Computed values

G0W0@ωB97X-D3(BJ)//ωB97X-D3(BJ) run on gaseous ZnCl(hfac), name: chloro(hexafluoroacetylacetonato)zinc (remark: not checked against measurements) finished: ionization energy of occupied level 32, counted from the highest, degenerate levels grouped = 38.8 eV